Computed values

Within HSE06 on r2SCAN+rVV10 geometries, monoclinic Hf$_{0.5}$Zr$_{0.5}$O$_{2}$ (P21/c) (Hf$_{16}$Zr$_{16}$O$_{64}$ SQS supercell, one configuration, matched to the polar phase's (011) plane at -2% biaxial strain, own lowest-energy orientation) (remark: not checked against measurements) is found to have a calculated band gap of 5.6 eV.
Within DFT (PBEsol), the band of the bend of OH bonded to Hf and In (the lower in wavenumber of 2 such; one mode per cell) at the reacting site after the step O-H* + InMe3 → O-InMe2* + CH4 on hydroxylated m-HfO$_{2}$(-111) with 2.3 terminal and 2.3 bridging OH groups per nm² (1.3 nm² per periodic cell) (remark: such values missed their lab check in r2SCAN+rVV10; another conformer than in r2SCAN+rVV10; noisy force constants; the product may have lower forms) is found to have a harmonic wavenumber of 581 cm-1.
The recoil ejection of Ti(OH) from the surface of hydroxylated anatase TiO2(001), with 4.7 terminal OH per nm² (Ti(OH) given 16.73 eV along the outward surface normal as one unit, bound by 4 Ti-O bonds, Ti 2.25 Å beneath the top atom, 1.28 nm² cell, T = 0 K, one MD run, leaving fragment counted as the kicked atoms and any ligands that stayed on them, without those that detached) was studied in r2SCAN molecular dynamics, where its greatest force pulling the departing fragment back equals 7.17 eV/Å and its rise of the departing fragment at the greatest force equals 1.67 Å.
Within ωB97M-V//r2SCAN+rVV10, the ligand transfer F* + SiCl4 → Cl* + SiFCl3, which hands Cl to a top Zr atom (originally bonded to 6 F; already with 2 Cl in place of as many F) on β-ZrF$_{4}$(100) surface (1.54 nm² slab cell) (remark: r2SCAN+rVV10 missed its lab check on barriers) is found to have an activation barrier (from the adsorbed state) of 1.60 eV, a transition-state energy (relative to the separated reactants) of 1.02 eV and a reverse barrier (from the adsorbed products) of 0.74 eV.
Within ωB97X-D3(BJ), the reactant complex of the gas-phase abstraction NbH3Cp2 + CH3 → NbH2Cp2 + CH4 (multiplicity: doublet) is found to have a Nb-H distance (bond that the reaction breaks) of 1.73 Å, a Nb-H Mayer bond order (bond that the reaction breaks) of 0.86, a C-H distance (bond that the reaction forms) of 3.51 Å and a C-H Mayer bond order (bond that the reaction forms) of 0.00.
Within r2SCAN+rVV10, anatase TiO$_{2}$ co-doped with 1 Er and 1 Ta on Ti sites per 16 formula units (most stable of the configurations tested, unstressed) (remark: this method missed its lab check; the rutile cell can't hold a distortion that may lower it; these methods wrongly put other TiO2 phases below rutile) is found to have an energy relative to the rutile phase of 7.7 meV per formula unit.
Within G0W0@ωB97X-D3(BJ)//ωB97X-D3(BJ), gaseous BH(OH)2 (name: dihydroxyborane) (remark: not checked against measurements) is found to have a binding energy of occupied level 8 (counted from the highest, with levels of like energy grouped) of 32.0 eV and a binding energy of occupied level 9 (counted from the highest, with levels of like energy grouped) of 32.9 eV.
Within r2SCAN meta-GGA, a Zn atom (bonded to 4 O; 2.57 Å from the defect) at interstitial H (charge -1; as a hydroxyl; nearest metals Zn at 2.3 Å, Zn at 2.3 Å, Zn at 2.4 Å, Zn at 2.6 Å and Zn at 2.9 Å) in gallium zinc oxide (amorphous, 1 Ga per 5 Zn) (remark: such values missed their lab check; a learned potential made the glass; it may ionize in a larger cell; metals trap two of the electrons, and in HSE06 such forms are almost never as stable as charge +1; includes a lasting rearrangement of the glass) is found to have a quadrupole coupling C_Q of ⁶⁷Zn of 11.4 MHz and a field-gradient asymmetry η of 0.66.
Within RPBE//rev-vdW-DF2, the reaction Hf(N(CH3)2)3Cp(g) + SiH3N(CH3)2(g) → HfSi(s) + CH3NCH2(g) + 4 C2H4(g) + 3 HCN(g) + 4 H2(g) (remark: this method missed its lab check, putting depositions too far uphill) is found to have an electronic reaction energy of 7.53 eV, a reaction free energy with each gas at 1 bar (200 °C) of -0.49 eV, a reaction free energy with each gas at 1 bar (300 °C) of -1.92 eV and a reaction free energy with each gas at 1 bar (400 °C) of -3.35 eV.
Si diffusion along the Mo Σ13(431)[-111] symmetric tilt GB (bcc) was studied in DFT (PBEsol) (remark: the same calculation in r2SCAN missed its lab check), where its migration barrier of the pair of substitutional Si and a vacancy on Mo sites (along [-111]) equals 1.03 eV, its migration barrier of the pair of substitutional Si and a vacancy on Mo sites (along [2-57]) equals 1.46 eV, its migration barrier of the Si interstitial or interstitialcy (along [-111]) equals 0.75 eV and its migration barrier of the Si interstitial or interstitialcy (along [2-57]) equals 2.55 eV.
the surface reaction HCOOH(ads) + O(ads) → HCOO(ads) + OH(ads) on Ru(10-15) bearing 8.9 preadsorbed O per nm² (slab cell with a surface area of 1.35 nm²) was studied in rev-vdW-DF2 (remark: this method missed its lab check on clean surfaces' barriers; the layer rearranges into a higher form than its reference, and a lower one may exist; the search may have missed a lower arrangement of the layer; the top lies below the separated reactants or products), where its reverse activation barrier from the separately adsorbed products equals 0.80 eV and its energy of the transition state less that on the clean surface, both relative to the gas equals 1.17 eV.
SiH$_{3}$Cl* → SiH$_{2}$Cl* + H* on Mo-precovered, Si-terminated tetragonal MoSi$_{2}$(112) (19.4 Mo/nm²) (slab cell with a surface area of 1.24 nm²) was studied in harmonic transition-state theory on rev-vdW-DF2 (remark: this method missed its lab check on clean surfaces' barriers; an adsorbed state may be short-lived; it may split as it lands; the path may rise further; only an estimate, as no saddle converged), where its log10 of the forward rate constant in s⁻¹ (200 °C) equals 10.2, its log10 of the forward rate constant in s⁻¹ (300 °C) equals 10.6 and its log10 of the forward rate constant in s⁻¹ (400 °C) equals 10.9.
one Sb atom filling a single Si vacancy 2.1 Å beneath the Sc-terminated (010) facet of ScSi (in the c < a < b setting) was studied in RPBE on rescaled rev-vdW-DF2 geometries (remark: the same calculation in rev-vdW-DF2 missed its lab check on pure metals; reference state: run without spin, though it may be magnetic), where its segregation energy (from the like site 5.4 Å deep, negative if this site is favored) equals -0.06 eV.
Within HSE06-D3(BJ)//r2SCAN+rVV10, the etch step *OH + *OH → *O + H2O(g) (H2O forming from OH and a neighbouring OH; once the site has reacted with 2 HF) on bare bixbyite In2O3(111) (1.78 nm² cell) (remark: not checked against measurements; other bonds change too; the initial surface may have a lower form) is found to have a reaction energy (to the separated products, at the best site found) of 1.76 eV.
An O atom (neighbours In at 2.23 Å (which has 5 O), In at 2.24 Å (6 O), In at 2.28 Å (6 O), In at 2.33 Å (5 O)) in amorphous oxide with a metal composition of In:Ga:Zn = 3:2:1 (pristine, quenched model 1, 1 eV broadening, energies calibrated against the measured ZnO peak) was studied in r2SCAN with a full core hole (remark: such values missed their lab check; a learned potential made the glass), where its onset of the O K-edge absorption (where the cross-section reaches 0.25 Mb) equals 531.00 eV, its centroid of the O K-edge absorption (over 528 to 548 eV) equals 537.75 eV, its peak energy of the O K-edge absorption (1st of 3 peaks) equals 532.7 eV, its peak energy of the O K-edge absorption (2nd of 3 peaks) equals 537.5 eV and its peak energy of the O K-edge absorption (3rd of 3 peaks) equals 544.4 eV.
Within RPBE//rev-vdW-DF2, RhCl_ads → Rh_ads + Cl_ads on the (100) surface of rhodium is found to have an activation barrier from the adsorbed reactant of 0.41 eV.
Within r2SCAN+rVV10, the reaction O-Mn(EtCp)* + H2O → O-Mn(OH)* + EtCpH (co-reactant's ligand exchange; following O-H* + Mn(EtCp)2 → O-Mn(EtCp)* + EtCpH; the grafted Mn is bonded to one O and one OH of the surface) on α-cristobalite SiO$_{2}$(101) terminated by 4.9 non-geminal single silanol groups per nm² (in-plane supercell area 1.63 nm²) is found to have a zero-point correction to the activation barrier (from the adsorbed state) of -0.12 eV, a zero-point correction to the transition-state energy (relative to the separated reactants) of -0.03 eV, a zero-point correction to the adsorption energy before reaction of 0.09 eV and a zero-point correction to the reaction energy (from the separated reactants to the separated products) of 0.07 eV.
Within ωB97M-V/SMD//B3LYP-D4 with no outer waters, [VO$_{2}$(C$_{2}$H$_{5}$NO$_{2}$)$_{2}$(H$_{2}$O)]⁺ in aqueous solution (trigonal bipyramidal, singlet, ligand bound by 2 carboxyl O, protonated at amine N ×2; ligand, in any protonation state: glycinate) is found to have an intrinsic atomic orbital charge on V of 1.41 e, a mean intrinsic atomic orbital charge per glycinate ligand of 0.34 e, a mean intrinsic atomic orbital charge per oxo ligand of -0.61 e, an intrinsic atomic orbital charge on the water ligand of 0.12 e and an intrinsic atomic orbital charge on the most positive H of 0.435 e.
Within r2SCAN with HSE06 band edges, As incorporated on the Zn sublattice ($\mathrm{As_{Zn}}$) in ordered ZnSe$_{0.25}$S$_{0.75}$ (P-43m) (alloy with ordered site occupancies) (remark: such peaks were too low in GaN) is found to have an emission peak if radiative (hole capture at charge 0) of 1.13 eV.
the gas-phase abstraction Sc(Me-amd)Cp2 + CH3 → Sc(CH3NC(CH2)NCH3)Cp2 + CH4 (Me-amd: N,N'-dimethylacetamidinate) was studied in ωB97M-V//ωB97X-D3(BJ), where its Eckart tunneling factor at the highest transition state (100 °C) equals 9.5, its Eckart tunneling factor at the highest transition state (200 °C) equals 3.7, its Eckart tunneling factor at the highest transition state (300 °C) equals 2.4 and its Eckart tunneling factor at the highest transition state (400 °C) equals 1.9.
Within RPBE-D3//r2SCAN+rVV10, acetylacetone (enol) adsorbed on bare monoclinic ZrO2(001) (coverage 0.93 per nm², reacted: split into C5H7O2 (on Zr) and H (on O), 1 O-H bond opened) (remark: the surface is metastable, as it has a lower form; other products may be lower) is found to have a reactive adsorption energy from the gas (negative if exothermic) of -2.91 eV.
N at an interstitial site ($\mathrm{N_{i}}$) in InGaZnO$_{4}$ (IGZO) (P2/m) (Ga and Zn ordered in rows, charge 0, spin 1/2, about Cs symmetry, nucleus: Ga with 1 N at 1.91 Å and 4 O at 1.93 to 1.94 Å, 1.91 Å from the atom with the most spin) was studied in r2SCAN on HSE06 geometries (remark: the isotropic part lacks core polarization; in a test radical the isotropic part was over 25% off the all-electron value), where its isotropic ⁶⁹Ga hyperfine coupling a equals -126 MHz and its axial ⁶⁹Ga hyperfine coupling b (A∥ = a + 2b) equals 2.46 MHz.
Within ωB97M-V//r2SCAN+rVV10, the reaction Hf* + F* + Si(CH3)3(OCH3)(g) → Hf(OCH3)* + SiF(CH3)3(g) at the added Hf atom (originally bonded to 6 F) on (100) surface of HfF$_{4}$ with one extra HfF$_{4}$ unit (1.52 nm² slab cell) (remark: not checked against measurements) is found to have a reaction energy of the ligand's uptake of -0.56 eV.
An O atom (bonded to 1 Si at 1.58 Å and 1 Hf at 2.07 Å with an angle of 97°; 4.7 Å from the defect's centre; 0.5 Å into the amorphous SiO2 from the interface) at an O vacancy (charge 0; 3.0 Å into the orthorhombic Hf0.5Zr0.5O2 from the interface) in a stack of o-Hf$_{0.5}$Zr$_{0.5}$O$_{2}$(100)/a-SiO$_{2}$ heterostructure was studied in r2SCAN ΔSCF on HSE06 geometries (remark: atoms' shifts narrowly missed their lab check; one small model of the interface; the alloy is an ordered stand-in), where its core-level O 1s binding-energy shift (relative to the same atom without the defect) equals 0.00 eV.
the gas-phase oxidative addition Ru(tmm)(CO)2 + H2S → RuH(tmm)(SH)(CO)2 (tmm: trimethylenemethane) was studied in transition-state theory with Eckart tunneling on ωB97M-V//ωB97X-D3(BJ) (remark: this method missed its lab check on rates; needs a change of spin, so may be far slower; may be far slower at low pressure; a path in another spin may be far faster), where its log10 of the rate constant in cm³ molecule⁻¹ s⁻¹ (100 °C, triplet path, high-pressure limit) equals -30.9, its log10 of the rate constant in cm³ molecule⁻¹ s⁻¹ (200 °C, triplet path, high-pressure limit) equals -27.0, its log10 of the rate constant in cm³ molecule⁻¹ s⁻¹ (300 °C, triplet path, high-pressure limit) equals -24.4 and its log10 of the rate constant in cm³ molecule⁻¹ s⁻¹ (400 °C, triplet path, high-pressure limit) equals -22.5.
a near-interface Ge vacancy in SiO$_{2}$/Si$_{0.5}$Ge$_{0.5}$(001) (Si$_{0.5}$Ge$_{0.5}$ pseudomorphic to Si) (z = 6.2 Å into Si$_{0.5}$Ge$_{0.5}$, with z = 0 at interface 2, site surrounded by 2 Ge and 2 Si nearest neighbours) was studied in HSE06 hybrid DFT (remark: one site in one model; shallow levels aren't counted), where its stable charge with the Fermi level at the VBM of Si0.5Ge0.5 equals 0.00 e and its stable charge with the Fermi level at the CBM of Si0.5Ge0.5 equals -2 e.
an adsorbed iron cluster of 5 atoms on the clean W-terminated WC(0001) surface (non-reacted adsorption configuration) was studied in RPBE (remark: the same calculation in r2SCAN+rVV10 missed its lab check), where its energy of the heaped or upright form less the flat-lying form equals 1.15 eV.
a freestanding ZrO$_{2}$ membrane with (001) faces and 6 cation layers, derived from the monoclinic P21/c polymorph (2×1 cell, bare, 2 In and 1 V_O per 54 Å² cell with In substituted for Zr, dopants in the outermost cation layer) was studied in one-shot HSE06 on r2SCAN+rVV10 orbitals and geometries (remark: not checked against measurements), where its solution energy (taking up bixbyite In2O3 and giving off monoclinic ZrO2) equals 0.129 eV per In.
Within r2SCAN meta-GGA, vacancy-mediated migration of K in TaC (tantalum monocarbide) (Fm-3m) (on the Ta sublattice, in a pair with one Ta vacancy) (remark: not checked against measurements) is found to have a solute-vacancy binding energy (positive if they attract) of -0.13 eV.
The etch step Br(g) → Br (on the site's own Ge), with none of the surface's bonds parted (the first reaction of Br• near the Ge-Ge dimer bond of (*Ge)2(*GeCl)GeCl) on mono-Cl-terminated Ge(100)-(2×1) (one Cl bonded to each dimer atom) (1.28 nm² slab cell) was studied in rev-vdW-DF2//r2SCAN+rVV10 (remark: r2SCAN+rVV10 missed its lab check on barriers; a barrierless path may exist; another bond may react more easily; its electronic state is in doubt; semilocal DFT tends to lower or remove radicals' barriers; the etchant has already bound at the start; the saddle may be that of another motion; without the halogen atom's spin-orbit coupling), where its transition-state energy (relative to the separated reactants) equals -1.15 eV.
In incorporated on the Al sublattice ($\mathrm{In_{Al}}$) in rhombohedral perovskite LAO was studied in DD-RSH-CAM, where its distance from the In atom to its nearest neighbour, O (charge +1) equals 2.05 Å, its displacement of the In atom from the lattice site (charge +1) equals 0.04 Å, its distance from the In atom to its nearest neighbour, O (charge 0) equals 2.06 Å and its displacement of the In atom from the lattice site (charge 0) equals 0.00 Å.
Within r2SCAN+rVV10, t-phase HfO$_{2}$ (space group P42/nmc) with 6.25 cation% La and 3.12 cation% W (zero pressure, one Hf$_{29}$La$_{2}$WO$_{64}$ SQS) (remark: the tetragonal cell is distorted, and is tetragonal only on average) is found to have a density of 10.208 g/cm³ and an effective polar phonon frequency of 191 cm-1.